{"formula": "CH3O bound to the (001) face of β-Mo2N terminated by both molybdenum and nitrogen", "xc": "rev-vdW-DF2", "shortest O–Mo bond length between adsorbate and surface [Å]": 1.95, "maximum C-H bond length within the adsorbate [Å]": 1.13, "intramolecular C–O bond length of the adsorbed species [Å]": 1.39}
{"formula": "CH3OH adsorbed on Mo(110) already carrying 7.1 F adatoms per square nanometre", "case": "1.12 nm² cell", "xc": "rev-vdW-DF2", "shortest O–Mo bond length between adsorbate and surface [Å]": 2.31, "maximum C-H bond length within the adsorbate [Å]": 1.10, "intramolecular C–O bond length of the adsorbed species [Å]": 1.46, "intramolecular O–H bond length of the adsorbed species [Å]": 1.00}